First-principles data

Task: estimate the hybrid DFT (HSE06) result for rutile NiF2 (+1.6% biaxial strain in the (001) plane, other dimensions held).
Answer: magnetic moment 0.00 Bohr magnetons per atom

Task: estimate the DFT (PBE) result for L12 GaFe3.
Answer: magnetic moment 1.75 Bohr magnetons per atom

Q: What does PBE+U give for orthorhombic CoCaBO4 (#37)?
A: The magnetic moment is 0.00 Bohr magnetons per atom.

Q: What does DFT (LDA) give for hexagonal MnBaS3 (#194)?
A: The magnetic moment is 0.58 Bohr magnetons per atom.

Q: What does DFT (LDA) give for CdPb2CuO4 (Pmm2) (at 6 GPa)?
A: The magnetic moment is 0.00 Bohr magnetons per atom.

Task: estimate the DFT (PBEsol) result for monoclinic V3TiO8 (#12).
Answer: magnetic moment 0.25 Bohr magnetons per atom

Q: What does DFT (PBE) give for NdPd2As2 (I4/mmm)?
A: The magnetic moment is 0.68 Bohr magnetons per atom.

Experiment gives Fe2CoO4 (spinel, Fd-3m) at ambient pressure a saturation moment per atom of 0.529 μB.
Task: estimate the DFT (PBEsol) result for cubic Fe2CoO4 (#227) (at 5 GPa).
Answer: magnetic moment 0.71 Bohr magnetons per atom

Q: What does DFT (PBEsol) give for olivine MnLiPO4 (+1.5% uniaxial strain along [001]) (remark: not the ground state)?
A: The magnetic moment is 0.71 Bohr magnetons per atom.

Task: estimate the DFT (r2SCAN) result for orthorhombic Ni4Co2FeMn (#25).
Answer: magnetic moment 1.54 Bohr magnetons per atom

Q: What does DFT (PBE) give for TiAl3N4 (Pm-3m) (on the lattice of TiGa3N4)?
A: The magnetic moment is 0.03 Bohr magnetons per atom.

Q: What does DFT (r2SCAN) give for monoclinic SnPbMnO5 (#12)?
A: The magnetic moment is 0.38 Bohr magnetons per atom.

Q: What does DFT (LDA) give for tetragonal NiAg (#123) (+2.4% uniaxial strain along [001])?
A: The magnetic moment is 0.10 Bohr magnetons per atom.

Q: What does DFT (PBE) give for cubic Ga16Co7Hf6 (#225)?
A: The magnetic moment is 0.00 Bohr magnetons per atom.

Q: What does DFT (r2SCAN) give for RuCo (Pm-3m)?
A: The magnetic moment is 2.04 Bohr magnetons per atom.

Q: What does DFT (PBEsol) give for hexagonal Al9Co2Eu (#191) (at 5 GPa)?
A: The magnetic moment is 0.58 Bohr magnetons per atom.